formula & space group & method & CBM effective mass [m₀] \\
\hline
Cl$_4$CsGeRb & I4mm & r²SCAN & 0.27 \\
InAl$_4$Sb$_5$ (indium aluminum antimonide) & I$\bar{4}$m2 & LDA & 0.25 \\